Calculated properties

crystal & symmetry & system & functional & remark & result \\
\hline
cubic cobalt monosilicide (CoSi) & P2$_{1}$3 & point defect $\mathrm{Zr_{Co}}$ & RPBE & not checked against measurements; may not be converged with the cell's size; it's magnetic in only some functionals & E$_{f}$ − E$_{f}$,min for Zr sites, Co-rich limit bounded by zero native defect formation energy 3.46 eV; E$_{f}$ − E$_{f}$,min for Zr sites, Si-rich limit bounded by zero native defect formation energy 0.01 eV; ΔE$_{f}$ relative to the most stable Zr site (midpoint chemical potentials) 1.73 eV \\
cubic nickel monoaluminide (NiAl) & Pm$\bar{3}$m & point defect $\mathrm{Zr_{Al}}$ & r2SCAN & not checked against measurements & E$_{f}$ − E$_{f}$,min for Zr sites, Ni-rich limit bounded by zero native defect formation energy 0.00 eV; E$_{f}$ − E$_{f}$,min for Zr sites, Al-rich limit bounded by zero native defect formation energy 0.00 eV; ΔE$_{f}$ relative to the most stable Zr site (midpoint chemical potentials) 0.00 eV \\
RuAl & Pm-3m & Zr on Al's site & RPBE & not checked against measurements & E$_{f}$ − E$_{f}$,min for Zr sites, Ru-rich limit bounded by zero native defect formation energy 0.00 eV; E$_{f}$ − E$_{f}$,min for Zr sites, Al-rich limit bounded by zero native defect formation energy 0.00 eV; ΔE$_{f}$ relative to the most stable Zr site (midpoint chemical potentials) 0.00 eV \\
cubic scandium trialuminide (Al$_{3}$Sc) & Pm$\bar{3}$m & point defect $\mathrm{Zr_{Al}}$ & r2SCAN & not checked against measurements & E$_{f}$ − E$_{f}$,min for Zr sites, Al-rich limit bounded by zero native defect formation energy 3.93 eV; E$_{f}$ − E$_{f}$,min for Zr sites, Sc-rich limit bounded by zero native defect formation energy 0.47 eV; ΔE$_{f}$ relative to the most stable Zr site (midpoint chemical potentials) 2.20 eV \\
tetragonal copper dialuminide (CuAl$_{2}$) & I4/mcm & off-center substitutional Zr at the Cu site & r2SCAN & not checked against measurements; a host atom left its site as it relaxed; may depend on the cell's size & E$_{f}$ − E$_{f}$,min for Zr sites, Cu-rich limit bounded by zero native defect formation energy 3.03 eV; E$_{f}$ − E$_{f}$,min for Zr sites, Al-rich limit bounded by zero native defect formation energy 1.70 eV; ΔE$_{f}$ relative to the most stable Zr site (midpoint chemical potentials) 2.36 eV \\